{"formula": "bare, unpassivated (110) NiAl", "case": "C atom (in CO; bonded to O, and to Ni of the surface) of reacted Ni(CO)4 (split into C3NiO3 (on Al and Ni) and CO (on Ni)), adsorbate coverage of 1.08 per nm²", "xc": "r2SCAN+rVV10", "remark": "other products may be lower", "C–O bond length [angstrom]": 1.15, "distance from adsorbate C to the bonded surface Ni atom [angstrom]": 1.75, "vertical position with respect to the top non-H surface atom prior to adsorption [angstrom]": 1.8}
{"formula": "decomposition step of surface-bound cyclic C(CH)CHCHCHCH to cyclic C(C)CHCHCHCH plus adsorbed H on Rh(111)", "xc": "rev-vdW-DF2", "remark": "this method missed its lab check", "barrier height from the adsorbed reactant to the transition state [eV]": 0.57}